Mo (space group Im-3m), in tension along [111], other stresses relaxed; RPBE; true tensile stress at 15% strain 23.3 GPa; true tensile stress at 17.5% strain 25.7 GPa; true tensile stress at 20% strain 27.7 GPa